DFT results

formula & space group & system & method & N(E) within ~0.2 eV of E_F [states/eV per atom] \\
\hline
hcp Ru & P6₃/mmc & (0001) surface plane, slab thickness = 10.7 Å & PBEsol & 1.165 \\